Crystal & Space group & Case & Method & Result \\
\hline
B6 Sc1 V2 & No. 191 & - & GGA-PBEsol & density of states within about 0.4 eV of the Fermi energy 0.311 states/eV per atom \\
Pt2Ga2Al & P-3m1 & (11-20) surface, 12.7 Å film & r²SCAN & electron work function 4.84 eV \\
Cd4 S3 Se3 Zn2 & No. 8 & neutral vacancy on the Se sublattice (site 1 of 3), 36-atom cell & HSE & theoretical largest gap near E$_F$ 2.524 eV; theoretical HOMO-LUMO gap 2.524 eV \\
S8 Sn3 Zr1 & No. 164 & substitutional Br impurity at the S site (site 4 of 4), 1 in 24 & r2SCAN+D3(BJ) & cell parameter a 3.676 Å; c lattice constant 23.81 Å; average distance from the dopant site to its 3 nearest neighbors 2.864 Å; ΔV/V (per-atom volumes) 1.557 % \\